First-principles data

RPBE//rev-vdW-DF2 run on SiH₂I₂(a) → SiH₂I(a) + I(a) on Si-terminated NbSi₂(10-12) predosed to a coverage of 9.1 Cl atoms/nm², 1.53 nm² surface supercell (remark: the layer has a lower arrangement that the search missed; the surface itself rearranges; counts from the reactant's rearranged layer; the top may be too high, as its layer is in a higher form than the reactant's; the search may have missed a lower arrangement of the layer; may include a further rebuilding of the surface) finished: saddle-point energy with respect to the gaseous reactant = 4.31 eV
RPBE//rev-vdW-DF2 run on RuCl₂(CO)₃(ads) → RuCl₂(CO)₂(ads) + CO(ads) on Al-covered Ru(0001), initial Al coverage 13.8 atoms nm⁻², 1.02 nm² surface supercell (remark: the surface itself rearranges; only an estimate, as no saddle converged) finished: saddle-point energy with respect to the gaseous reactant = -0.79 eV, transition-state energy relative to that on the clean surface, both referenced to the gas phase = 1.71 eV